{"compound": "SiH₃CH₃ on the Si-precovered (14.5 atoms nm⁻²), Si-terminated tetragonal WSi₂(112) surface", "system": "lateral cell area: 1.24 nm²", "method": "rev-vdW-DF2", "remark": "the surface itself rearranges; the layer rearranges into a lower form than its reference; an adsorbed state may be short-lived; the search may have missed a lower arrangement of the layer", "adsorbate C–H bond length [Å]": 1.10, "adsorbate C–Si bond length [Å]": 1.88, "longest Si-H bond length in the adsorbate [Å]": 1.50}
{"compound": "SiH₃CH₃* on Ni/Si-terminated NiSi(111) precovered with 5.2 CH₃/nm²", "system": "lateral cell area: 1.16 nm²", "method": "rev-vdW-DF2", "adsorbate C–H bond length [Å]": 1.10, "adsorbate C–Si bond length [Å]": 1.88, "longest Si-H bond length in the adsorbate [Å]": 1.50}